DFT results

La$_3$TlC (No. 221)
functional: r²SCAN
La 5d orbital occupancy per atom: 1.9
La 4f orbital occupancy per atom: 0.2
barycentre of the filled part of the La 4f band referenced to the Fermi energy: -1.14 eV
Tl 6s orbital occupancy per atom: 1.4
barycentre of the filled part of the Tl 6s band referenced to the Fermi energy: -6.05 eV
Tl 6p orbital occupancy per atom: 2.4

CaIrIn$_4$ (No. 63)
functional: r²SCAN
Ir 5d orbital occupancy per atom: 8.3
barycentre of the filled part of the Ir 5d band referenced to the Fermi energy: -2.35 eV
In 5s orbital occupancy per atom: 1.2
barycentre of the filled part of the In 5s band referenced to the Fermi energy: -5.53 eV
In 5p orbital occupancy per atom: 2.1
barycentre of the filled part of the In 5p band referenced to the Fermi energy: -3.08 eV

BaMgPtGa$_2$ (No. 44)
functional: r²SCAN
Ga 4p orbital occupancy per atom: 2.6
barycentre of the filled part of the Ga 4p band referenced to the Fermi energy: -2.38 eV

C$_{11}$H$_{14}$N$_2$O$_4$ (No. 2)
functional: r²SCAN+rVV10
N 2p orbital occupancy per atom: 2.5
occupied N 2p band centre relative to the VBM: -6.09 eV

K2PbGeBr6 (R3)
functional: r²SCAN+rVV10
K 3p orbital occupancy per atom: 6.0
occupied K 3p band centre relative to the VBM: -13.38 eV
Pb 6s orbital occupancy per atom: 2.0
occupied Pb 6s band centre relative to the VBM: -7.39 eV
Pb 6p orbital occupancy per atom: 1.4
Ge 4s orbital occupancy per atom: 1.9

Th5Fe19P12 (C2/m)
functional: r²SCAN
P 3p orbital occupancy per atom: 3.8
barycentre of the filled part of the P 3p band referenced to the Fermi energy: -4.84 eV

LaYNiCu (F-43m)
functional: r²SCAN
Ni 3d orbital occupancy per atom: 8.9
barycentre of the filled part of the Ni 3d band referenced to the Fermi energy: -1.73 eV
Cu 3d orbital occupancy per atom: 9.7
barycentre of the filled part of the Cu 3d band referenced to the Fermi energy: -3.22 eV

Sr$_6$BiSb$_2$I$_3$ (No. 12)
functional: r²SCAN+rVV10
Bi 6s orbital occupancy per atom: 1.8
occupied Bi 6s band centre relative to the VBM: -9.33 eV
Bi 6p orbital occupancy per atom: 5.0
occupied Bi 6p band centre relative to the VBM: -0.65 eV
Sb 5s orbital occupancy per atom: 1.8
occupied Sb 5s band centre relative to the VBM: -7.76 eV

Rb$_2$PbNpS$_4$ (No. 10)
functional: r²SCAN+rVV10
Np 5f orbital occupancy per atom: 3.9
occupied Np 5f band centre relative to the VBM: -0.92 eV
S 3p orbital occupancy per atom: 4.8
occupied S 3p band centre relative to the VBM: -2.07 eV

LaNiPoO6 (C2)
functional: r²SCAN+U
Po 6p orbital occupancy per atom: 1.3
occupied Po 6p band centre relative to the VBM: -5.00 eV
O 2p orbital occupancy per atom: 4.9
occupied O 2p band centre relative to the VBM: -2.52 eV

RbMn5Se8 (C2/m)
functional: r²SCAN
Rb 4p orbital occupancy per atom: 6.0
barycentre of the filled part of the Rb 4p band referenced to the Fermi energy: -11.50 eV
Mn 3d orbital occupancy per atom: 5.3
barycentre of the filled part of the Mn 3d band referenced to the Fermi energy: -3.62 eV
Se 4p orbital occupancy per atom: 4.8
barycentre of the filled part of the Se 4p band referenced to the Fermi energy: -3.14 eV

C$_{18}$H$_{16}$N$_2$O$_6$ (No. 2)
functional: r²SCAN+rVV10
C 2p orbital occupancy per atom: 2.6
occupied C 2p band centre relative to the VBM: -5.10 eV
H 1s orbital occupancy per atom: 0.6
occupied H 1s band centre relative to the VBM: -6.35 eV
O 2p orbital occupancy per atom: 4.7
occupied O 2p band centre relative to the VBM: -4.39 eV

FrCrF$_5$ (No. 62)
functional: r²SCAN+U
Cr 3d orbital occupancy per atom: 3.7
occupied Cr 3d band centre relative to the VBM: -3.39 eV
F 2p orbital occupancy per atom: 5.5
occupied F 2p band centre relative to the VBM: -3.14 eV

InGaS$_3$ (No. 1)
functional: r²SCAN+rVV10
S 3p orbital occupancy per atom: 4.6
occupied S 3p band centre relative to the VBM: -2.76 eV

Y$_3$Co$_8$Sn$_4$ (No. 186)
functional: r²SCAN
Y 4d orbital occupancy per atom: 2.2
barycentre of the filled part of the Y 4d band referenced to the Fermi energy: -2.23 eV
Co 3d orbital occupancy per atom: 7.8
barycentre of the filled part of the Co 3d band referenced to the Fermi energy: -2.40 eV
Sn 5s orbital occupancy per atom: 1.4
barycentre of the filled part of the Sn 5s band referenced to the Fermi energy: -8.24 eV

Ti6MnSn2 (P-62m)
functional: r²SCAN
Ti 3d orbital occupancy per atom: 2.9
barycentre of the filled part of the Ti 3d band referenced to the Fermi energy: -1.44 eV
Mn 3d orbital occupancy per atom: 5.9
barycentre of the filled part of the Mn 3d band referenced to the Fermi energy: -2.04 eV
Sn 5s orbital occupancy per atom: 1.4
barycentre of the filled part of the Sn 5s band referenced to the Fermi energy: -8.06 eV

SrRhZn2 (R-3m)
functional: r²SCAN
Rh 4d orbital occupancy per atom: 9.0
barycentre of the filled part of the Rh 4d band referenced to the Fermi energy: -1.96 eV
Zn 3d orbital occupancy per atom: 10
barycentre of the filled part of the Zn 3d band referenced to the Fermi energy: -7.32 eV

TlBiHgCl6 (P-31c)
functional: r²SCAN+rVV10
Hg 5d orbital occupancy per atom: 10
occupied Hg 5d band centre relative to the VBM: -5.56 eV
Cl 3p orbital occupancy per atom: 5.5
occupied Cl 3p band centre relative to the VBM: -2.05 eV

Ca$_2$La$_2$MgTi$_3$O$_{12}$ (No. 1)
functional: r²SCAN
La 5d orbital occupancy per atom: 1.2
occupied La 5d band centre relative to the VBM: -2.56 eV
La 4f orbital occupancy per atom: 0.2
occupied La 4f band centre relative to the VBM: -1.50 eV
Ti 3d orbital occupancy per atom: 2.0
occupied Ti 3d band centre relative to the VBM: -3.04 eV

Ti6C4As (Cmcm)
functional: r²SCAN
Ti 3d orbital occupancy per atom: 2.8
barycentre of the filled part of the Ti 3d band referenced to the Fermi energy: -2.80 eV
C 2p orbital occupancy per atom: 3.4
barycentre of the filled part of the C 2p band referenced to the Fermi energy: -3.36 eV
As 4s orbital occupancy per atom: 1.5
barycentre of the filled part of the As 4s band referenced to the Fermi energy: -12.01 eV

C$_{16}$H$_{13}$NO$_3$ (No. 2)
functional: r²SCAN+rVV10
C 2p orbital occupancy per atom: 2.7
occupied C 2p band centre relative to the VBM: -5.31 eV
H 1s orbital occupancy per atom: 0.7
occupied H 1s band centre relative to the VBM: -5.98 eV
O 2p orbital occupancy per atom: 4.5
occupied O 2p band centre relative to the VBM: -4.88 eV

KLi2ScI6 (R3)
functional: r²SCAN+rVV10
K 3p orbital occupancy per atom: 6.0
occupied K 3p band centre relative to the VBM: -12.66 eV
Sc 3d orbital occupancy per atom: 1.6
I 5p orbital occupancy per atom: 5.5
occupied I 5p band centre relative to the VBM: -1.30 eV

Ba$_3$LaSn$_2$O$_9$ (No. 164)
functional: r²SCAN
Sn 5s orbital occupancy per atom: 0.6
barycentre of the filled part of the Sn 5s band referenced to the Fermi energy: -5.89 eV
Sn 5p orbital occupancy per atom: 0.9
barycentre of the filled part of the Sn 5p band referenced to the Fermi energy: -3.25 eV
O 2p orbital occupancy per atom: 5.0
barycentre of the filled part of the O 2p band referenced to the Fermi energy: -1.46 eV

C$_{20}$H$_{28}$N$_2$O$_4$ (No. 2)
functional: r²SCAN+rVV10
C 2p orbital occupancy per atom: 2.8
occupied C 2p band centre relative to the VBM: -4.91 eV
H 1s orbital occupancy per atom: 0.6
occupied H 1s band centre relative to the VBM: -5.87 eV
O 2p orbital occupancy per atom: 4.7
occupied O 2p band centre relative to the VBM: -2.77 eV

Rb3K2OsO6 (C2/m)
functional: r²SCAN
Rb 4p orbital occupancy per atom: 5.9
occupied Rb 4p band centre relative to the VBM: -11.85 eV
K 3p orbital occupancy per atom: 5.9
occupied K 3p band centre relative to the VBM: -13.75 eV
Os 5d orbital occupancy per atom: 4.8
occupied Os 5d band centre relative to the VBM: -6.12 eV

AsTe (P-1)
functional: r²SCAN+rVV10
As 4s orbital occupancy per atom: 1.8
barycentre of the filled part of the As 4s band referenced to the Fermi energy: -11.11 eV
As 4p orbital occupancy per atom: 3.1
barycentre of the filled part of the As 4p band referenced to the Fermi energy: -4.10 eV
Te 5s orbital occupancy per atom: 1.9
barycentre of the filled part of the Te 5s band referenced to the Fermi energy: -11.28 eV

RbKPtC2 (P3m1)
functional: r²SCAN
Rb 4p orbital occupancy per atom: 6.0
occupied Rb 4p band centre relative to the VBM: -11.56 eV
K 3p orbital occupancy per atom: 6.0
occupied K 3p band centre relative to the VBM: -14.59 eV
Pt 5d orbital occupancy per atom: 9.1
occupied Pt 5d band centre relative to the VBM: -1.99 eV

HfFe$_2$Si$_2$ (No. 57)
functional: r²SCAN
Hf 5d orbital occupancy per atom: 3.3
barycentre of the filled part of the Hf 5d band referenced to the Fermi energy: -3.41 eV
Fe 3d orbital occupancy per atom: 7.0
barycentre of the filled part of the Fe 3d band referenced to the Fermi energy: -2.64 eV
Si 3p orbital occupancy per atom: 3.0
barycentre of the filled part of the Si 3p band referenced to the Fermi energy: -4.55 eV

Pb7PoBr12 (R-3)
functional: r²SCAN+rVV10
Pb 6s orbital occupancy per atom: 2.0
occupied Pb 6s band centre relative to the VBM: -6.87 eV
Pb 6p orbital occupancy per atom: 1.4
Po 6p orbital occupancy per atom: 4.4
occupied Po 6p band centre relative to the VBM: -1.04 eV
Br 4p orbital occupancy per atom: 5.4

Hg$_2$AsF$_6$ (No. 12)
functional: r²SCAN+rVV10
F 2p orbital occupancy per atom: 5.5
barycentre of the filled part of the F 2p band referenced to the Fermi energy: -5.35 eV

CrPdAl2 (P4/mmm)
functional: r²SCAN
Cr 3d orbital occupancy per atom: 5.1
barycentre of the filled part of the Cr 3d band referenced to the Fermi energy: -2.60 eV
Pd 4d orbital occupancy per atom: 9.3
barycentre of the filled part of the Pd 4d band referenced to the Fermi energy: -4.45 eV
Al 3p orbital occupancy per atom: 2.3
barycentre of the filled part of the Al 3p band referenced to the Fermi energy: -4.24 eV

TbPo (Fm-3m)
functional: r²SCAN+rVV10
Tb 5d orbital occupancy per atom: 2.3
barycentre of the filled part of the Tb 5d band referenced to the Fermi energy: -3.17 eV
Po 6p orbital occupancy per atom: 4.4
barycentre of the filled part of the Po 6p band referenced to the Fermi energy: -4.51 eV